Computed values

Within r2SCAN+U, orthorhombic LaFeO3 (space group Pnma, no. 62) is found to have a calculated Eg of 2.69 eV. Within r2SCAN+rVV10, Na2WTcO6 (space group R3, no. 146) is found to have an average volume per atom of 12.3 Å^3/atom. Within HSE06, Rb2Bi2ZrSe6 (space group P-31m, no. 162) is found to have a calculated direct gap Eg^dir of 2.10 eV. NaCaPt2As2 (space group Pmc21) was studied in r²SCAN, where its average volume per atom equals 20.9 Å^3/atom. Within r2SCAN+U, Fe3Si2O8 (space group C2/m, no. 12) is found to have a ρ of 4.45 g/cc and a decomposition energy (negative if stable) of 113 meV/atom. As measured, Fe3Si2O8 (laihunite, P21/c) has a density of 4.11 g/cm³ (calculated from X-ray cell). RbAu4In4 (space group I4/m, no. 87) was studied in r2SCAN+rVV10, where its magnetization M equals 0.00 μB per atom. Within r²SCAN, K2MnCrF6 (space group I4/mmm) is found to have an average volume per atom of 14.5 Å^3/atom. CsMnSeS (space group Immm, no. 71) was studied in r²SCAN, where its bulk modulus B0 equals 14 GPa. K2AgSbI6 (space group P-3) was studied in HSE06, where its calculated direct gap Eg^dir equals 3.20 eV. half-Heusler LiMgP was studied in AFQMC on the volume (against r2SCAN), where its auxiliary-field quantum Monte Carlo correction to the volume equals -0.9 %. BaCr2Bi2 (space group I4/mmm, no. 139) was studied in r2SCAN+rVV10, where its magnetization M equals 0.00 μB per atom. Within PBE, FeCr2S4 (space group C2/m, no. 12) is found to have a ρ of 4.60 g/cc, a decomposition energy (negative if stable) of 45 meV/atom, a cohesive energy of 4.25 eV/atom and a DOS(EF) of 0.31 per eV per atom. In experiments on it, the density is 4.09 g/cm³ (zolenskyite). Within HSE06, Li3MnFe2F12 (space group I41md, no. 109) is found to have a maximum on-site magnetic moment of 4.06 Bohr magnetons, a volume magnetization μ0M of 0.00 T and a magnetic energy difference ΔE = E_other − EFM (lowest-energy other order) of -34 meV per magnetic atom. CdZn3Se4 (space group P-43m) was studied in r²SCAN, where its formation energy equals -0.81 eV/atom. CrF2 (space group P21/c, no. 14) was studied in r²SCAN, where its ρ equals 3.82 g/cc, its decomposition energy (negative if stable) equals 58 meV/atom and its cohesive energy equals 4.45 eV/atom. Experiment gives CrF2 (P21/c) a density of 3.79 g/cm³ (298 K) and a cohesive energy of 4.75 eV per atom (heats of formation). Within r²SCAN, LiYSiO4 (space group P21/c, no. 14) is found to have a calculated direct gap Eg^dir of 5.75 eV.